According to DFT-PBEsol, V randomly substituted for Mo in Mo (space group Im-3m, no. 229) (25.0 for every 100 atomic sites of the perfect crystal) has a Fermi-level DOS per atom of 0.52 states/(eV atom).
According to LDA on PBEsol geometries, Mg randomly substituted for Ir in Ir (space group Fm-3m, no. 225) (12.0 for every 100 atomic sites of the perfect crystal) has a Fermi-level DOS per atom of 0.86 states/(eV atom).